DFT results

Mo in Im-3m, substitutional Cu (Mo site) at the 1/2⟨111⟩ dislocation of edge character, b = 1/2⟨111⟩, ξ ∥ ⟨112⟩, (110) glide plane, defect repeated periodically every 7.7 Å along the line by r2SCAN on PBEsol geometries (remark: this method missed its lab check in other metals) → defect–dislocation binding energy, positive for attraction 1.23 eV
SiC in P63mc, interstitial H at the C core of the basal 30° Shockley partial, 4H polytype, Burgers vector 1/3⟨1-100⟩, line along ⟨11-20⟩, glide plane (0001), core structure: glide set, with its core atoms paired along the line, one defect per 12.3 Å of line by HSE06 on r2SCAN geometries (remark: the same calculation in r2SCAN missed its lab check in Si; the core shifts or is rebuilt, so it depends on the defects' spacing) → binding energy to the dislocation (positive = attractive) at a Fermi level 0.46 eV above the VBM 1.40 eV, binding energy to the dislocation (positive = attractive) at a Fermi level 2.39 eV above the VBM 2.80 eV
GaAs in F-43m, Si_As at the Ga core of the 30° Shockley partial dislocation, Burgers vector 1/6⟨112⟩, line along ⟨110⟩, glide plane (111), core structure: glide set, with its core atoms paired along the line, one defect per 16.0 Å of line by DFT (r2SCAN) (remark: this method missed its lab check in Si; includes the potential of a charged line, which depends on the cell) → binding energy to the dislocation (positive = attractive) at a Fermi level 0.18 eV above the VBM 0.54 eV, binding energy to the dislocation (positive = attractive) at a Fermi level 0.88 eV above the VBM 0.01 eV
Si in Fd-3m, chlorine interstitial at the extrinsic Frank partial, Burgers vector 1/3⟨111⟩, line along ⟨110⟩, fault plane (111), core structure: 5/7 ring, with every atom fourfold, one defect per 15.4 Å of line by HSE06 on r2SCAN geometries (remark: the same calculation in r2SCAN missed its lab check) → binding energy to the dislocation in charge state +1 (positive = attractive) 2.16 eV
Cu in Fm-3m, zinc replacing copper at the 60-degree (1/2)⟨110⟩ dislocation, b = 1/2⟨110⟩, ξ ∥ ⟨110⟩, (111) glide plane, defect repeated periodically every 7.6 Å along the line by DFT (PBEsol) (remark: the same calculation in r2SCAN missed its lab check) → defect–dislocation binding energy, positive for attraction 0.09 eV
InP in F-43m, C on In's site at the P core of the 30° Shockley partial, Burgers vector 1/6⟨112⟩, line along ⟨110⟩, glide plane (111), core structure: glide set, with its core atoms paired along the line, one defect per 16.7 Å of line by dielectric-dependent r2SCAN hybrid on r2SCAN geometries (remark: the same calculation in r2SCAN missed its lab check in Si) → defect–dislocation interaction energy at E$_F$ = E$_g$/2 above the VBM, attraction counted as positive, charge 0 at the core and +1 in bulk 1.09 eV
Ge in Fd-3m, interstitial H at the perfect screw dislocation, Burgers vector 1/2⟨110⟩, line along ⟨110⟩, core structure: glide set, reconstructed with a double period, one defect per 16.1 Å of line by dielectric-dependent r2SCAN hybrid on r2SCAN geometries (remark: the same calculation in r2SCAN missed its lab check in Si; an electronic state is unsure) → E$_{bind}$ to the dislocation, positive when bound, E$_F$ at 48% of E$_g$ from the valence band maximum, q$_{core}$ = 0 and q$_{bulk}$ = +1 0.88 eV
W in Im-3m, W vacancy at the 1/2⟨111⟩ edge dislocation line, b = 1/2⟨111⟩, ξ ∥ ⟨112⟩, (110) glide plane, defect repeated periodically every 7.7 Å along the line by DFT (PBEsol) (remark: the same calculation in r2SCAN missed its lab check) → defect–dislocation binding energy, positive for attraction 2.30 eV
GaN in P6$_3$mc, Si_Ga at a perfect a-type screw dislocation in the basal plane, Burgers vector 1/3⟨11-20⟩, line along ⟨11-20⟩, core structure: shuffle set, in the middle of a six-membered ring, one defect per 12.7 Å of line by HSE06 on r2SCAN geometries (remark: the same calculation in r2SCAN missed its lab check in Si) → binding energy to the dislocation in charge state +1 (positive = attractive) 0.11 eV
Ru in P6$_3$/mmc, substitutional Cu solute on the Ru site at the core of a basal-slip ⟨a⟩ edge dislocation, slip vector 1/3⟨11-20⟩, slip plane (0001), line sense along ⟨1-100⟩, linear defect density 1 per 9.3 Å by DFT (PBEsol) (remark: the same calculation in r2SCAN missed its lab check in other metals) → defect–dislocation binding energy, positive for attraction 0.91 eV
Al in Fm-3m, Ag on Al's site at the 1/2⟨110⟩ edge dislocation, Burgers vector 1/2⟨110⟩, line along ⟨112⟩, glide plane (111), one defect per 9.8 Å of line by RPBE on PBEsol geometries (remark: the same calculation in r2SCAN missed its lab check; may be wrong, to judge by measurements) → defect–dislocation binding energy, positive for attraction 0.03 eV